Calculated properties

When Co8 Fe3 Ni2 Ru3 (No. 42) is calculated with SevenNet-l3i5 (machine-learned potential), the E$_{form}$ is 0.0 eV/atom.
We ran LDA on Zn8S5Te3 (Cm) (remark: doubtful: it includes the strain energy of another functional's geometry) and found that its E$_{form}$ is -0.6 eV/atom.
When Zn2Mo3O8 (P63mc) is calculated with HSE06 (remark: doubtful: it includes the strain energy of another functional's geometry), the E$_{form}$ is -1.8 eV/atom.
We ran OFR2 on BaPdSbO6 (P312) (remark: doubtful: it includes the strain energy of another functional's geometry) and found that its E$_{form}$ is -1.4 eV/atom.
When Sc$_{2}$Te$_{3}$ (scandium sesquitelluride) (No. 70) is calculated with r²SCAN, the E$_{form}$ is -1.5 eV/atom.
When Cs3 H6 Ir1 (No. 225) is calculated with SevenNet-l3i5+D3(BJ) (machine-learned potential), the E$_{form}$ is -0.3 eV/atom.
We ran MACE-MPA-0+D3(BJ) (machine-learned potential) on Li1 Na1 O2 Zn1 (No. 12) (remark: doubtful: it relaxed to a cell whose proportions differ from the given one's by over 8%) and found that its E$_{form}$ is -1.7 eV/atom.
When RhCo4 (P-6m2) is calculated with r²SCAN, the E$_{form}$ is 0.0 eV/atom.